First-principles data

orthorhombic Y₅NiBi₂ in Pnma
functional: DFT (PBEsol)
shear modulus G: 32 GPa
modulus of elasticity in tension: 81 GPa

orthorhombic HgZn₂GaAsSe₃ in Pmm2
functional: r2SCAN+rVV10
enthalpy of formation: -0.55 eV per atom

Sr3AsN in Pnma
functional: HSE06 hybrid DFT
theoretical smallest direct band-gap energy Eg,dir: 1.56 eV
theoretical band-gap energy (incl. SOC): 1.55 eV

orthorhombic TiMnSi₄ in F222
functional: r2SCAN meta-GGA
average energy of a set of vacancies: 1.14 eV